Simulation summary

r2SCAN+rVV10 gives polar orthorhombic (Pca21) Hf0.5Zr0.5O2 with Gd on 6.25% of the cation sites and compensating vacancies on 1.56% of the O sites ((111) film at -1% biaxial strain, one quasi-random Hf15Zr15Gd2O63 cell, uniform polarization reversal with oxygen crossing the cation planes, through Pbcm) (remark: 4f levels left out) a transition-state volume per cation of 33.05 Å^3 and a calculated VBM–CBM gap (at the transition state) of 3.88 eV.

ωB97M-V//ωB97X-D3(BJ) gives gaseous CF3CFCFO (remark: not checked against measurements) an electron affinity (adiabatic) of 3.03 eV.

LAK on r2SCAN geometries predicts that a Zn atom (bonded to 4 O; to 5 O without the defect; 4.00 Å from the defect) at interstitial H (charge -1; as H on metal; nearest metals Zn at 1.6 Å, Zn at 1.7 Å, Zn at 3.2 Å, Zn at 3.2 Å and Zn at 3.2 Å) in amorphous Ga-Zn-O with Ga:Zn = 1:5 (remark: such values missed their lab check; a learned potential made the glass; usually not the lowest form at this charge; the sign means little, as η is near 1) has a C_Q(⁶⁷Zn) of -41.8 MHz.

rev-vdW-DF2 gives the surface step Rh(CH2CHCH2)* + O* → Rh* + CH2CH(CH2)O* on the Rh(211) surface (remark: this method missed its lab check) a reaction barrier referenced to the separately adsorbed reactants of 1.91 eV.

ωB97M-V/SMD//B3LYP-D4 gives the aqueous cleavage of the Si-O bond of Si(CH3)-O at a corner of the cage Si4O6, whose other corners bear H (a cluster model of a low-k organosilicate) by HF2⁻ (3 further explicit waters, etchant at 1 mol/L, associative path) (remark: this method missed its lab check) a gas-phase electronic contribution to the activation free energy at 25 °C of -78.8 kJ mol⁻¹, an implicit-solvent correction to the activation free energy at 25 °C of 60.0 kJ mol⁻¹, a ΔZPE‡ at 25 °C of 9.1 kJ mol⁻¹, a thermal contribution to the activation enthalpy (excluding zero-point energy) at 25 °C of 1.3 kJ mol⁻¹ and a contribution of the entropy of activation to ΔG‡ at 25 °C (−TΔS‡) of 53.5 kJ mol⁻¹.

r2SCAN+rVV10 gives wurtzite Al0.75Sc0.25N with compensating vacancies on 2.08% of the cation sites and compensating vacancies on 2.08% of the N sites (stress-free, one quasi-random Al35Sc12N47 cell) (remark: this method missed its lab check) a kt² of 20.0 %.

PBE0-D3(BJ)//ωB97X-D3(BJ) gives the gas-phase dissociative ionization e⁻ + VCl3(NMe2) → VCl2(NMe2) + Cl⁺ + 2 e⁻ (remark: not checked against measurements) a minimum energy thermochemically required for the reaction at 0 K of 16.40 eV.

r2SCAN on r2SCAN+rVV10 geometries gives a surface Co atom (bonded to 7 Si, and to Si of the adsorbate; 0.5 Å below the adsorbate-free surface's top heavy atom) beside intact adsorbed SiF2 on bare CoSi2(111), ending in a Si-Co-Si trilayer (coverage 0.91 per nm²) a Q_Bader of Co (ground state) of -1.15 e and a final-state partial charge on Co from Bader analysis, including the charge of the core hole of -0.83 e.

rev-vdW-DF2//r2SCAN+rVV10 gives the reaction O-H* + Hf(MeCp)2Me(OMe) → O-Hf(MeCp)2Me* + MeOH (Hf(MeCp)2Me(OMe) = methoxo(methyl)bis(methylcyclopentadienyl)hafnium) on a-MoO3 with 4.1 OH/nm² (Mo native oxide model) (1.46 nm² cell) (remark: not checked against measurements; one patch of a glass that a learned potential made) an E(separated products) − E(separated reactants) of -0.93 eV.

r2SCAN+rVV10//rev-vdW-DF2 gives Mo4P3 (space group Pnma) (remark: not checked against measurements) an E_form (from solid Mo and black phosphorus) of -0.60 eV/atom.

harmonic transition-state theory on rev-vdW-DF2 gives O elimination from cyclo[CH(O)CHCHCHCHCH]* to give C6H6* and O* on the (10-15) facet of Ru (remark: this method missed its lab check on barriers) a log10 k_fwd (s⁻¹) at 200 °C of 7.7, a log10 k_fwd (s⁻¹) at 300 °C of 8.7, a log10 k_fwd (s⁻¹) at 400 °C of 9.4 and a log10 of the reverse rate coefficient in s⁻¹ per surface site at 300 °C, for unit coverages of the reacting species of -4.4.

HSE06-D3(BJ)//r2SCAN+rVV10 gives the etch step (*Si)SiCl3 + HCl(g) → *SiH + SiCl4(g) (HCl breaking the last Si-Si back bond; once the site has reacted with 2 HCl) on (2×1) Si(100) with H on every dimer atom, one each (1.18 nm² cell) (remark: not checked against measurements) an adsorption energy of the unreacted molecule (negative = exothermic) of -0.20 eV.